First-principles data

Task: estimate the LDA result for SrTiIrAl in F-43m.
Answer: Poisson's ratio (Hill average) 0.430

Task: estimate the rVV10 result for carbon disulfide in P42/mnm (remark: doubtful: two programs disagree under rVV10).
Answer: Poisson's ratio (Hill average) 0.391